Formula  Space group  System  expt.  Method  Result
delta-HfN  -  (110) face, slab thickness = 6.4 Å  HfN (Fm-3m): work function = 3.7 eV  GGA-PBEsol  vacuum work function 3.49 eV
Cd2SnO4 (cadmium tin oxide)  -  (010) surface slab, approximately 10 Å thick  -  GGA-PBE  theoretical electronic band gap 0.67 eV
MnSnCl6 (manganese tin chloride)  R3  isolated sheet, 2 monolayers  -  rev-vdW-DF2  magnetic moment 0.62 Bohr magnetons per atom
LaRu2P2  I4/mmm  (101) surface, 7.5 Å film  -  r²SCAN  vacuum work function 4.69 eV